Computed values

SOGGA11-X gives CuPN2 [I-42d] a computed largest eigenvalue gap in the neighborhood of the Fermi level of 5.575 eV and a computed ε(lowest unoccupied) − ε(highest occupied) of 5.575 eV. HSE06 gives a thin (100)-oriented layer of Y₂GaSi₂ (approximately 8 Å thick, indexed in the ordered unit cell, with La on the outermost Y sites) a computed energy gap of 0.00 eV.